Calculated properties

Task: estimate the r2SCAN result for Gd2CuGa3 [P3m1].
Answer: Gd 5d contribution to N(E<sub>F</sub>) in states per eV per Gd atom 0.26, Gd 4f contribution to N(E<sub>F</sub>) in states per eV per Gd atom 0.012, Cu 3d contribution to N(E<sub>F</sub>) in states per eV per Cu atom 0.046, Ga 4s contribution to N(E<sub>F</sub>) in states per eV per Ga atom 0.007 and Ga 4p contribution to N(E<sub>F</sub>) in states per eV per Ga atom 0.097

Task: estimate the r2SCAN result for SrAu5Al2 [Immm].
Answer: Sr 4d contribution to N(E<sub>F</sub>) in states per eV per Sr atom 0.42, Au 5d contribution to N(E<sub>F</sub>) in states per eV per Au atom 0.078 and Al 3p contribution to N(E<sub>F</sub>) in states per eV per Al atom 0.46

Task: estimate the r2SCAN result for CaLaIrGa [Amm2].
Answer: Ca 3d contribution to N(E<sub>F</sub>) in states per eV per Ca atom 0.40, La 5d contribution to N(E<sub>F</sub>) in states per eV per La atom 0.70, La 4f contribution to N(E<sub>F</sub>) in states per eV per La atom 0.072, Ir 5d contribution to N(E<sub>F</sub>) in states per eV per Ir atom 0.31, Ga 4s contribution to N(E<sub>F</sub>) in states per eV per Ga atom 0.029 and Ga 4p contribution to N(E<sub>F</sub>) in states per eV per Ga atom 0.59

Q: What does r2SCAN give for Sr<sub>3</sub>Zn<sub>2</sub>Si<sub>3</sub> [Cmcm]?
A: The Sr 4d contribution to N(E<sub>F</sub>) in states per eV per Sr atom is 0.75, the Zn 3d contribution to N(E<sub>F</sub>) in states per eV per Zn atom is 0.008 and the Si 3p contribution to N(E<sub>F</sub>) in states per eV per Si atom is 0.27.

Task: estimate the r2SCAN+rVV10 result for Ba<sub>3</sub>Sc<sub>2</sub>Bi<sub>4</sub> [C2/m].
Answer: Ba 5d contribution to N(E<sub>F</sub>) in states per eV per Ba atom 0.12, Sc 3d contribution to N(E<sub>F</sub>) in states per eV per Sc atom 0.55, Bi 6s contribution to N(E<sub>F</sub>) in states per eV per Bi atom 0.001 and Bi 6p contribution to N(E<sub>F</sub>) in states per eV per Bi atom 0.032

Task: estimate the r2SCAN result for RhPd2Al3 [P4/mmm].
Answer: Rh 4d contribution to N(E<sub>F</sub>) in states per eV per Rh atom 0.37, Pd 4d contribution to N(E<sub>F</sub>) in states per eV per Pd atom 0.20 and Al 3p contribution to N(E<sub>F</sub>) in states per eV per Al atom 0.25

Task: estimate the r2SCAN result for Y<sub>2</sub>CoPt [Amm2].
Answer: Y 4d contribution to N(E<sub>F</sub>) in states per eV per Y atom 0.82, Co 3d contribution to N(E<sub>F</sub>) in states per eV per Co atom 0.74 and Pt 5d contribution to N(E<sub>F</sub>) in states per eV per Pt atom 0.15

Q: What does r2SCAN give for SrPd4Pt [Cmmm]?
A: The Sr 4d contribution to N(E<sub>F</sub>) in states per eV per Sr atom is 0.18, the Pd 4d contribution to N(E<sub>F</sub>) in states per eV per Pd atom is 0.85 and the Pt 5d contribution to N(E<sub>F</sub>) in states per eV per Pt atom is 0.89.

Task: estimate the r2SCAN result for ScMgRhAu [F-43m].
Answer: Sc 3d contribution to N(E<sub>F</sub>) in states per eV per Sc atom 0.74, Rh 4d contribution to N(E<sub>F</sub>) in states per eV per Rh atom 0.58 and Au 5d contribution to N(E<sub>F</sub>) in states per eV per Au atom 0.093

Task: estimate the r2SCAN result for Y<sub>2</sub>RhP [Amm2].
Answer: Y 4d contribution to N(E<sub>F</sub>) in states per eV per Y atom 0.11, Rh 4d contribution to N(E<sub>F</sub>) in states per eV per Rh atom 0.16 and P 3p contribution to N(E<sub>F</sub>) in states per eV per P atom 0.092

Task: estimate the r2SCAN result for RhGaSn [F-43m].
Answer: Rh 4d contribution to N(E<sub>F</sub>) in states per eV per Rh atom 0.51, Ga 4s contribution to N(E<sub>F</sub>) in states per eV per Ga atom 0.12, Ga 4p contribution to N(E<sub>F</sub>) in states per eV per Ga atom 0.33, Sn 5s contribution to N(E<sub>F</sub>) in states per eV per Sn atom 0.094 and Sn 5p contribution to N(E<sub>F</sub>) in states per eV per Sn atom 0.37

Task: estimate the r2SCAN result for LaZrAsO [P4/nmm].
Answer: La 5d contribution to N(E<sub>F</sub>) in states per eV per La atom 0.18, La 4f contribution to N(E<sub>F</sub>) in states per eV per La atom 0.053, Zr 4d contribution to N(E<sub>F</sub>) in states per eV per Zr atom 1.38, As 4s contribution to N(E<sub>F</sub>) in states per eV per As atom 0.007, As 4p contribution to N(E<sub>F</sub>) in states per eV per As atom 0.27 and O 2p contribution to N(E<sub>F</sub>) in states per eV per O atom 0.046

Q: What does r2SCAN give for K<sub>2</sub>PaWO<sub>6</sub> [Fm-3m]?
A: The Pa 6d contribution to N(E<sub>F</sub>) in states per eV per Pa atom is 0.25, the Pa 5f contribution to N(E<sub>F</sub>) in states per eV per Pa atom is 1.32, the W 5d contribution to N(E<sub>F</sub>) in states per eV per W atom is 2.07 and the O 2p contribution to N(E<sub>F</sub>) in states per eV per O atom is 0.087.

Task: estimate the r2SCAN result for Y<sub>2</sub>SnSi<sub>2</sub> [P4/mbm].
Answer: Y 4d contribution to N(E<sub>F</sub>) in states per eV per Y atom 0.51, Sn 5s contribution to N(E<sub>F</sub>) in states per eV per Sn atom 0.081, Sn 5p contribution to N(E<sub>F</sub>) in states per eV per Sn atom 0.32 and Si 3p contribution to N(E<sub>F</sub>) in states per eV per Si atom 0.18

Task: estimate the r2SCAN result for Zr<sub>2</sub>PdZn [I4/mmm].
Answer: Zr 4d contribution to N(E<sub>F</sub>) in states per eV per Zr atom 1.51, Pd 4d contribution to N(E<sub>F</sub>) in states per eV per Pd atom 0.34 and Zn 3d contribution to N(E<sub>F</sub>) in states per eV per Zn atom 0.022

Task: estimate the r2SCAN result for Na<sub>2</sub>Mn<sub>2</sub>TaSe<sub>6</sub> [C2/m].
Answer: Mn 3d contribution to N(E<sub>F</sub>) in states per eV per Mn atom 0.20, Ta 5d contribution to N(E<sub>F</sub>) in states per eV per Ta atom 0.14 and Se 4p contribution to N(E<sub>F</sub>) in states per eV per Se atom 0.17

Q: What does r2SCAN give for BaZnSi [Pmmm]?
A: The Ba 5d contribution to N(E<sub>F</sub>) in states per eV per Ba atom is 0.54, the Zn 3d contribution to N(E<sub>F</sub>) in states per eV per Zn atom is 0.008 and the Si 3p contribution to N(E<sub>F</sub>) in states per eV per Si atom is 0.32.

Q: What does r2SCAN give for LaMg<sub>4</sub>Ga<sub>2</sub> [Cmmm]?
A: The La 5d contribution to N(E<sub>F</sub>) in states per eV per La atom is 0.87, the La 4f contribution to N(E<sub>F</sub>) in states per eV per La atom is 0.095, the Ga 4s contribution to N(E<sub>F</sub>) in states per eV per Ga atom is 0.052 and the Ga 4p contribution to N(E<sub>F</sub>) in states per eV per Ga atom is 0.47.

Q: What does r2SCAN give for Y<sub>4</sub>RuAu<sub>3</sub> [P4/mmm]?
A: The Y 4d contribution to N(E<sub>F</sub>) in states per eV per Y atom is 0.62, the Ru 4d contribution to N(E<sub>F</sub>) in states per eV per Ru atom is 0.45 and the Au 5d contribution to N(E<sub>F</sub>) in states per eV per Au atom is 0.096.

Q: What does r2SCAN give for Sc<sub>3</sub>Pt<sub>3</sub>CuGe<sub>2</sub> [P-62m]?
A: The Sc 3d contribution to N(E<sub>F</sub>) in states per eV per Sc atom is 0.53, the Pt 5d contribution to N(E<sub>F</sub>) in states per eV per Pt atom is 0.33, the Cu 3d contribution to N(E<sub>F</sub>) in states per eV per Cu atom is 0.15, the Ge 4s contribution to N(E<sub>F</sub>) in states per eV per Ge atom is 0.031 and the Ge 4p contribution to N(E<sub>F</sub>) in states per eV per Ge atom is 0.19.

Q: What does r2SCAN give for ZrTiCSe [P63mc]?
A: The Zr 4d contribution to N(E<sub>F</sub>) in states per eV per Zr atom is 0.31, the Ti 3d contribution to N(E<sub>F</sub>) in states per eV per Ti atom is 0.53, the C 2p contribution to N(E<sub>F</sub>) in states per eV per C atom is 0.026 and the Se 4p contribution to N(E<sub>F</sub>) in states per eV per Se atom is 0.027.

Task: estimate the r2SCAN result for La<sub>6</sub>MgIn<sub>5</sub> [Cmmm].
Answer: La 5d contribution to N(E<sub>F</sub>) in states per eV per La atom 0.86, La 4f contribution to N(E<sub>F</sub>) in states per eV per La atom 0.071, In 5s contribution to N(E<sub>F</sub>) in states per eV per In atom 0.033 and In 5p contribution to N(E<sub>F</sub>) in states per eV per In atom 0.26

Task: estimate the r2SCAN result for Sc<sub>4</sub>RhPd<sub>2</sub> [R-3m].
Answer: Sc 3d contribution to N(E<sub>F</sub>) in states per eV per Sc atom 0.41, Rh 4d contribution to N(E<sub>F</sub>) in states per eV per Rh atom 0.089 and Pd 4d contribution to N(E<sub>F</sub>) in states per eV per Pd atom 0.090

Q: What does r2SCAN+rVV10 give for CrTaSe<sub>4</sub> [P2/m]?
A: The Cr 3d contribution to N(E<sub>F</sub>) in states per eV per Cr atom is 0.051, the Ta 5d contribution to N(E<sub>F</sub>) in states per eV per Ta atom is 0.30 and the Se 4p contribution to N(E<sub>F</sub>) in states per eV per Se atom is 0.11.

Task: estimate the r2SCAN result for ErPdPb [P-62m].
Answer: Er 5d contribution to N(E<sub>F</sub>) in states per eV per Er atom 0.35, Pd 4d contribution to N(E<sub>F</sub>) in states per eV per Pd atom 0.11, Pb 6s contribution to N(E<sub>F</sub>) in states per eV per Pb atom 0.032 and Pb 6p contribution to N(E<sub>F</sub>) in states per eV per Pb atom 0.23

Q: What does r2SCAN give for SrGaGe [Imm2]?
A: The Sr 4d contribution to N(E<sub>F</sub>) in states per eV per Sr atom is 0.49, the Ga 4s contribution to N(E<sub>F</sub>) in states per eV per Ga atom is 0.062, the Ga 4p contribution to N(E<sub>F</sub>) in states per eV per Ga atom is 0.28, the Ge 4s contribution to N(E<sub>F</sub>) in states per eV per Ge atom is 0.049 and the Ge 4p contribution to N(E<sub>F</sub>) in states per eV per Ge atom is 0.18.

Q: What does r2SCAN give for LaTiGe [P4/nmm]?
A: The La 5d contribution to N(E<sub>F</sub>) in states per eV per La atom is 0.51, the La 4f contribution to N(E<sub>F</sub>) in states per eV per La atom is 0.056, the Ti 3d contribution to N(E<sub>F</sub>) in states per eV per Ti atom is 0.72, the Ge 4s contribution to N(E<sub>F</sub>) in states per eV per Ge atom is 0.008 and the Ge 4p contribution to N(E<sub>F</sub>) in states per eV per Ge atom is 0.10.

Q: What does r2SCAN give for Y<sub>5</sub>Mg<sub>4</sub>Ga [P4/mmm]?
A: The Y 4d contribution to N(E<sub>F</sub>) in states per eV per Y atom is 1.05, the Ga 4s contribution to N(E<sub>F</sub>) in states per eV per Ga atom is 0.018 and the Ga 4p contribution to N(E<sub>F</sub>) in states per eV per Ga atom is 0.31.

Q: What does r2SCAN give for Ti5Al2Sb [I4/mcm]?
A: The Ti 3d contribution to N(E<sub>F</sub>) in states per eV per Ti atom is 1.17, the Al 3p contribution to N(E<sub>F</sub>) in states per eV per Al atom is 0.23, the Sb 5s contribution to N(E<sub>F</sub>) in states per eV per Sb atom is 0.006 and the Sb 5p contribution to N(E<sub>F</sub>) in states per eV per Sb atom is 0.058.

Q: What does r2SCAN give for La5In4Al [P4/mmm]?
A: The La 5d contribution to N(E<sub>F</sub>) in states per eV per La atom is 0.51, the La 4f contribution to N(E<sub>F</sub>) in states per eV per La atom is 0.052, the In 5s contribution to N(E<sub>F</sub>) in states per eV per In atom is 0.033, the In 5p contribution to N(E<sub>F</sub>) in states per eV per In atom is 0.19 and the Al 3p contribution to N(E<sub>F</sub>) in states per eV per Al atom is 0.15.

Q: What does r2SCAN give for Ca<sub>2</sub>NiFeN<sub>2</sub> [Pmmm]?
A: The Ca 3d contribution to N(E<sub>F</sub>) in states per eV per Ca atom is 0.032, the Ni 3d contribution to N(E<sub>F</sub>) in states per eV per Ni atom is 0.099, the Fe 3d contribution to N(E<sub>F</sub>) in states per eV per Fe atom is 0.024 and the N 2p contribution to N(E<sub>F</sub>) in states per eV per N atom is 0.026.

Task: estimate the r2SCAN result for YTiZn<sub>4</sub> [F-43m].
Answer: Y 4d contribution to N(E<sub>F</sub>) in states per eV per Y atom 0.61, Ti 3d contribution to N(E<sub>F</sub>) in states per eV per Ti atom 1.40 and Zn 3d contribution to N(E<sub>F</sub>) in states per eV per Zn atom 0.011